Compound, Space group, Functional, Formation energy [eV/atom]
ZrRuSi, Pnma, PBEsol, -0.96